DFT results

## orthorhombic AgCaSb in Pnma, Fe-on-Ca substitution, defect formation energy minimized over growth conditions
r²SCAN with HSE06 band edges results
formation energy with Fermi level at valence band top (charge +1): 2.21 eV
formation energy with Fermi level at valence band top (charge 0): 1.49 eV
formation energy with Fermi level at valence band top (charge -1): 1.53 eV
formation energy with Fermi level at valence band top (charge -2): 2.42 eV

## (210) cubic ordered AlSb0.75As0.25 surface in P-43m, half a plane of Al termination above 2 Sb, from the bulk band edges
HSE06 hybrid DFT results
ionization potential: 5.25 eV

## chalcopyrite BeGeN2, N antisite on the Ge site
r²SCAN with HSE06 band edges results
transition level above valence band (+1/0): 2.10 eV
transition level below conduction band (+1/0): 2.36 eV
transition level above valence band (0/-1): 3.24 eV
transition level below conduction band (0/-1): 1.22 eV
transition level above valence band (-1/-2): 3.43 eV
transition level below conduction band (-1/-2): 1.03 eV

## monoclinic hafnium oxide in P2_1/c, complex of a Lu-on-Hf substitution and a Ca-on-Hf substitution
r2SCAN meta-GGA results
remark: the host may rearrange around Ca_Hf–Lu_Hf(+1); the host may rearrange around Ca_Hf–Lu_Hf(0)
transition level above valence band (+1/0): -0.27 eV

## (10-10) trigonal barium cadmium tantalate surface in P-3m1, half a plane of BaCdO termination above 2 O, from the bulk band edges
r2SCAN meta-GGA results
ionization potential: 5.13 eV

## chalcostibite CuSbS2 in Pnma, neutral S vacancy, site 4c at 0.38 0.25 0.6, S-rich
r²SCAN+rVV10 results
formation energy: 2.07 eV

## (11-1) monoclinic magnesium metavanadate surface in C2/c, O termination above V
r2SCAN meta-GGA results
outer atoms move out from slab middle (O): 1.15 Å

## (100) tetragonal Al2Co3Si surface in P4/mmm, half a plane of Al2Si termination above 3 Co
r2SCAN meta-GGA results
work function: 4.13 eV

## reidite (zirconium silicate), Nb-on-Zr substitution
r²SCAN with HSE06 band edges results
zero phonon line (hole capture at charge 0): 3.35 eV
relaxation energy (hole capture at charge 0): 0.82 eV
mean phonon energy (hole capture at charge 0): 82 meV
lower bound on the Huang Rhys factor (hole capture at charge 0): 10.0
classical barrier to nonradiative capture (hole capture at charge 0): 1.96 eV
emission peak if radiative (hole capture at charge 0): 2.53 eV

## cinnabar (mercury sulfide) in P3_221, O-on-S substitution, defect formation energy minimized over growth conditions
r²SCAN+rVV10 with HSE06 band edges results
formation energy with Fermi level in mid gap: 1.18 eV

## MgZn3Se4 in P-43m, Zn on Se's site
HSE06 hybrid DFT results
zero phonon line (hole capture at charge +1): 1.65 eV
relaxation energy (hole capture at charge +1): 0.65 eV
mean phonon energy (hole capture at charge +1): 19 meV
lower bound on the Huang Rhys factor (hole capture at charge +1): 34.9
classical barrier to nonradiative capture (hole capture at charge +1): 0.38 eV
emission peak if radiative (hole capture at charge +1): 0.99 eV

## Mn3Sn2Ge in P6/mmm, (0001) surface, ending in 2 Sn over Mn3Ge
r2SCAN meta-GGA results
work function: 4.49 eV